Calculated properties

HISS predicts that Zn5NiO6 (space group C2/m) has a total magnetic moment per atom of 0.2 μB per atom.
PBEsol+SOC gives Mg3Mn2HgTe6 (space group P3m1) (remark: not the ground state) a total magnetic moment per atom of 0.8 μB per atom.
PBEsol gives HfTiWN3 (space group I4mm) (remark: doubtful) a D(E) averaged from about 0.2 eV below to about 0.2 eV above EF of 0.373 states/eV per atom.
r²SCAN gives layered hexagonal MgMoN2 ((10-10)-plane biaxial strain: +4.5%, cell clamped out of plane) a nearest-neighbor distance averaged over all atoms of 2.146 Å, a shortest center-to-vertex distance in the Mg coordination polyhedron of 2.205 Å and a longest Mg–neighbour distance in the first coordination sphere of 2.258 Å.
SevenNet-l3i5 (machine-learned potential) gives ScAgSSe (space group R3m) a shear modulus (VRH average) of 18.50 GPa, a polycrystalline Young's modulus (Hill) of 50.57 GPa, a C11 of 84.01 GPa, a C12 of 42.28 GPa, a C13 of 52.38 GPa and a C33 of 123.8 GPa.
HISS predicts that Nb3Co2Cu (space group P-3m1) (uniaxial strain ∥ [11-20]: -2%) has a D(E) averaged from about 0.2 eV below to about 0.2 eV above EF of 0.486 states/eV per atom, a strain energy of 4.892 meV per atom and a stress along the uniaxial loading direction (positive for tension) of -5.534 GPa.
HSE06 predicts that ScSbGa2O6 (space group Pcc2) has a density ρ of 5.247 g/cm³, a nearest-neighbor distance averaged over all atoms of 1.886 Å, a cell length a of 4.880 Å, a unit-cell parameter b of 5.227 Å, a c of 9.979 Å and a mean interatomic distance between scandium and its 6 nearest neighbouring atoms of 2.172 Å.
PBEsol predicts that Hf2Nb2In (space group I4/mmm) has a D(E) averaged from about 0.2 eV below to about 0.2 eV above EF of 0.872 states/eV per atom, a shear modulus (VRH average) of 54.91 GPa, a polycrystalline Young's modulus (Hill) of 144.5 GPa, a C11 of 207.8 GPa, a C12 of 85.34 GPa and a C13 of 108.6 GPa.